Computed values

GaIn$_{5}$N$_{6}$ in P3m1, #156, +0.5% uniaxial strain along [0001] | PET-MAD-S 1.6 (machine-learned potential) | E(ε) − E(0): 0.242 meV atom⁻¹ | uniaxial stress (tension positive): 1.020 GPa
spinel magnesium gallium oxide, +3% biaxial strain in the (001) plane | revPBE | E(ε) − E(0): 9.785 meV atom⁻¹ | average of the two in-plane principal stresses (tension taken as positive): 4.522 GPa
Bi$_{2}$TiS$_{6}$ in Fdd2, #43, +1.5% biaxial strain in the (001) plane | DFT (PBE) | E(ε) − E(0): 0.671 meV atom⁻¹ | average of the two in-plane principal stresses (tension taken as positive): 0.196 GPa
hcp elemental rhodium, +2.4% uniaxial strain along [11-20], other dimensions held | MEAM (force field) | E(ε) − E(0): 11.43 meV atom⁻¹ | uniaxial stress (tension positive): 10.70 GPa